Simulation summary

HSE06 ΔSCF on r2SCAN+rVV10 geometries gives an N atom (bonded to 2 C and Hf, and to Hf of the surface; N-C 1.46 to 1.48 Å, N-Hf 2.34 Å, N-surface Hf 2.38 Å) of intact adsorbed HfCp(NMe2)3 on bare m-HfO2(-111) surface (0.76 nm⁻² coverage) (remark: not checked against measurements) a core-level N 1s binding-energy shift (relative to N bonded to 2 C and Hf in gaseous HfCp(NMe2)3, a mean over 3 such atoms) of 0.46 eV.